First-principles data

## Pmc21 MgZnO2 doped with 1.3×10^21 cm^-3 Al on Zn sites (6.25% substitution), ordered alloy, periodically repeated neutral dopants, lattice constants fixed at the undoped r2SCAN values, no SOC
HSE06 on r2SCAN geometries results
remark: not checked against measurements
band velocity relative to the undoped band's (corrected for the array's band folding, at the Fermi surface): 1.03
spectral weight kept by the unfolded band (at the Fermi surface): 99 %
share of the band on Al (at the Fermi surface): 0.8 %
share of the band on the replaced atom before doping (at the Fermi surface): 1.9 %

## Si3Ge (P-4m2) with Be on 6.25% of the Ge sites (7.5×10²⁰ cm⁻³), ordered alloy, periodic array of neutral dopants, at the undoped r2SCAN lattice, no spin-orbit coupling
r2SCAN meta-GGA results
remark: not checked against measurements
band velocity relative to the undoped band's (corrected for the array's band folding, at the Fermi surface): 0.98
spectral weight kept by the unfolded band (at the Fermi surface): 85 %
share of the band on Be (at the Fermi surface): 5.3 %
share of the band on the replaced atom before doping (at the Fermi surface): 2.1 %

## P-4m2 phase of InAlP2 in which zinc substitutes for 12.5% of the indium atoms (1.4×10²¹ dopants per cm³), ordered alloy, periodically repeated neutral dopants, lattice constants fixed at the undoped r2SCAN values, no SOC
r2SCAN meta-GGA results
remark: not checked against measurements
band velocity relative to the undoped band's (corrected for the array's band folding, at the Fermi surface): 1
spectral weight kept by the unfolded band (at the Fermi surface): 89 %
share of the band on Zn (at the Fermi surface): 5.1 %
share of the band on the replaced atom before doping (at the Fermi surface): 2.2 %

## AlP:C (F-43m, N_C = 7.6×10²⁰ cm⁻³, 3.12% of P sites), periodic dopants in charge state q = 0, undoped lattice parameters from r2SCAN, w/o SOC
HSE06 on r2SCAN geometries results
remark: not checked against measurements
band velocity relative to the undoped band's (corrected for the array's band folding, at the Fermi surface): 0.99
spectral weight kept by the unfolded band (at the Fermi surface): 97 %
share of the band on C (at the Fermi surface): 1.8 %
share of the band on the replaced atom before doping (at the Fermi surface): 2.6 %

## tellurium-doped 2H-MoSe2 (P63/mmc) at a doping level of 3.2×10²⁰ atoms/cm³ (1% Se-site substitution), bulk layered host at its undoped r2SCAN+rVV10 lattice constants, regularly spaced neutral dopants, without spin-orbit effects
TASK on r2SCAN+rVV10 geometries results
remark: not checked against measurements
band velocity relative to the undoped band's (corrected for the array's band folding, conduction band, at the level that one electron per dopant would reach): 1
spectral weight kept by the unfolded band (conduction band, at the level that one electron per dopant would reach): 99 %
share of the band on Te (conduction band, at the level that one electron per dopant would reach): 0.5 %
share of the band on the replaced atom before doping (conduction band, at the level that one electron per dopant would reach): 0.2 %

## In-site-doped InP (F-43m) with 6.1×10²⁰ Pb atoms per cm³ (3.12% of that sublattice), neutral dopants in a periodic supercell, lattice constants fixed at the undoped r2SCAN+rVV10 values, without SOC
LAK on r2SCAN geometries results
remark: not checked against measurements; its carriers are neither clearly free nor bound
band velocity relative to the undoped band's (corrected for the array's band folding, conduction band, at the level that one electron per dopant would reach): 0.97
spectral weight kept by the unfolded band (conduction band, at the level that one electron per dopant would reach): 87 %
share of the band on Pb (conduction band, at the level that one electron per dopant would reach): 0.8 %
share of the band on the replaced atom before doping (conduction band, at the level that one electron per dopant would reach): 1.9 %

## P-4m2 phase of GaAlAs2 in which cadmium substitutes for 12.5% of the aluminum atoms (1.4×10²¹ dopants per cm³), ordered alloy, periodically repeated neutral dopants, lattice constants fixed at the undoped r2SCAN values, no SOC
TASK on r2SCAN geometries results
remark: not checked against measurements; the mass is rough, as the band is strongly mixed
band velocity relative to the undoped band's (corrected for the array's band folding, at the Fermi surface): 0.95

## InAlP2 (P-4m2) with S on 1.56% of the P sites (3.4×10²⁰ cm⁻³), ordered alloy, periodic array of neutral dopants, at the undoped r2SCAN lattice, no spin-orbit coupling
LAK on r2SCAN geometries results
remark: not checked against measurements
band velocity relative to the undoped band's (corrected for the array's band folding, at the Fermi surface): 0.98
spectral weight kept by the unfolded band (at the Fermi surface): 86 %
share of the band on S (at the Fermi surface): 3.6 %
share of the band on the replaced atom before doping (at the Fermi surface): 0.6 %